Computed values

| formula | case | functional | remark | nuclear quadrupole coupling constant C_Q of ¹⁷O [MHz] |
|---|---|---|---|---|
| low-density a-InGaZnO<sub>4</sub> model with ρ = 5.53 g·cm⁻³ | O atom (bonded to 1 In, 1 Ga and 1 Zn; to 1 In, 1 Ga and 2 Zn without the defect; 2.84 Å from the defect) at an O vacancy holding one H (charge +1; as H on metal; the missing O was bonded to 2 In and 1 Ga; nearest metals In at 2.0 Å, In at 2.2 Å, Ga at 2.9 Å, Ga at 3.1 Å and Zn at 3.2 Å) | LAK on r2SCAN geometries | such values missed their lab check; a learned potential made the glass | 4.47 |